formula	symmetry	case	method	remark	result	experiment
Cs2PuBr6	P-3m1, trigonal	-	PET-OMat-S (machine-learned potential)	-	polycrystalline shear modulus in the Voigt-Reuss-Hill approximation 2.69 GPa; modulus of elasticity (Hill average) 7.21 GPa; C11 17.14 GPa; C12 6.42 GPa; C13 3.17 GPa; C33 10.54 GPa	-
Cs2SnCl2I2	I4/mmm, tetragonal	biaxially strained by +1.6% in the (100) plane, cell otherwise fixed	TASK	-	theoretical lowest direct band-gap energy E_dir 2.546 eV	unstrained Cs2SnCl2I2 (I4/mmm): optical gap 2.62 eV (powder, diffuse reflectance)
Cr3Si-type V3Ge	-	uniaxial [001] strain of -1.5%, laterally clamped	PET-OMAD-S (machine-learned potential)	without LO-TO splitting	highest phonon wavenumber at q = 0 (without LO–TO splitting) 283 1/cm	-
ScZnGaAl	Pmmm, orthorhombic	-	HISS	-	bulk elastic modulus 91 GPa	-